Computed values

Formula	Symmetry	Case	Theory	Br vacancy migration barrier from a machine-learned potential [eV]
cubic caesium manganese bromide	Pm-3m	ion: Br, by: vacancy, directions: 1	a learned potential (on structures that it relaxed and DFT didn't)	0.33